Calculated properties

With WC, we obtain for chalcopyrite zinc silicon phosphide (2.5 GPa) a volume of 18.3 Å^3/atom.

Calculations on ZnTi2Zr3 (space group No. 123) with LDA yield a volume of 18.3 Å^3/atom.

Calculations on AuGaSe2 (space group I-42d) with WC yield a volume of 24.5 Å^3/atom.

Calculations on B3As2Bi (space group No. 156) with LDA yield a volume of 15.3 Å^3/atom.

With BEEF-vdW, we obtain for MoW3S4O4 (space group No. 6) a volume of 16.0 Å^3/atom.

Calculations on Ga2MgSiN4 (space group No. 121) with PET-OMAD-S (machine-learned potential) yield a volume of 11.0 Å^3/atom.

With LDA, we obtain for PdSrP (space group No. 109) ([100] axis strained uniaxially by -0.5%) a volume of 20.6 Å^3/atom.

With PBEsol, we obtain for AlYScMg (space group No. 216) a volume of 22.2 Å^3/atom.

Calculations on Li3NbSe2Te2 (space group Cmm2) with HSE06 yield a volume of 33.7 Å^3/atom.

Calculations on LaYTa2O8 (space group P2) with vdW-DF-cx yield a volume of 12.9 Å^3/atom.

With PBEsol, we obtain for AlIn2BAs4 (space group No. 38) (biaxially strained by +0.75% in the (001) plane) a volume of 22.9 Å^3/atom.

Calculations on RuV2Ti (space group No. 216) (6 GPa) with PBEsol yield a volume of 13.2 Å^3/atom.

With r²SCAN, we obtain for ZnMgO2 (space group No. 123) (10 GPa) a volume of 9.1 Å^3/atom.

With MS0, we obtain for B6N5P (space group No. 25) a volume of 6.7 Å^3/atom.

With LDA, we obtain for RhPt (space group No. 59) a volume of 14.0 Å^3/atom.

Calculations on B3PAsSb (space group No. 156) (8 GPa) with r²SCAN yield a volume of 13.7 Å^3/atom.

With PBEsol, we obtain for Zn2Mg2STeSe2 (space group No. 25) a volume of 24.8 Å^3/atom.

Calculations on Hg4Se3S (space group No. 38) with PBEsol yield a volume of 29.4 Å^3/atom.

Calculations on W3Ge5As (space group No. 5) with r²SCAN yield a volume of 15.3 Å^3/atom.

Calculations on cristobalite-type PNO (space group No. 24) ([100] axis strained uniaxially by -1.6%) with PBEsol yield a volume of 12.4 Å^3/atom.

With PET-OMat-S (machine-learned potential), we obtain for YKSeS (space group No. 12) a volume of 28.2 Å^3/atom.

With PBEsol, we obtain for GaRhTiMg (space group No. 216) a volume of 14.7 Å^3/atom.

With r²SCAN, we obtain for InCuHf (space group No. 186) a volume of 18.6 Å^3/atom.

With r²SCAN, we obtain for CsBiN (space group C2/m) a volume of 37.9 Å^3/atom.

Calculations on ZnPd3 (space group No. 221) (biaxially strained by -0.75% in the (001) plane) with HSE06 yield a volume of 14.7 Å^3/atom.

With r²SCAN+D3(BJ)-ATM, we obtain for SnHfSiGeO7 (space group P1) a volume of 13.0 Å^3/atom.

With GAM, we obtain for CaAuAgGeTe4 (space group No. 82) a volume of 37.1 Å^3/atom.

With PET-MAD-S 1.6 (machine-learned potential), we obtain for GaAlNb2Zr2 (space group No. 63) a volume of 19.5 Å^3/atom.

With PET-OMAD-S (machine-learned potential), we obtain for MgZr2Rh (space group P4mm) (+1% uniaxial strain along [110]) a volume of 19.2 Å^3/atom.

Calculations on InTlSr2Br5Cl (space group No. 1) with r²SCAN yield a volume of 38.2 Å^3/atom.

With PBEsol, we obtain for AuRh3La2 (space group No. 166) a volume of 18.9 Å^3/atom.

Calculations on Sc2SbBi (space group No. 194) (biaxially strained by +0.5% in the (0001) plane) with r²SCAN yield a volume of 26.7 Å^3/atom.